Calculated properties

[hybrid DFT (HSE06)] orthorhombic BaYNiO4 (space group Pnma): magnetic moment = 0.00 μB per atom
[DFT (r2SCAN)] Ir4Si3 (space group R-3m): volume = 13.9 Å³ per atom
[DFT (r2SCAN)] trigonal Lu12Mo4Fe18CoAl (space group P-3m1): largest atomic moment = 2.59 μB, magnetisation = 0.00 T, size of the spin polarisation at Fermi level = 0.00 %, lead of parallel spins over the best other order = -90 meV per magnetic atom
[DFT (r2SCAN)] rhombohedral Li3GeS2 (space group R-3m): energy above competing phases = 34 meV/atom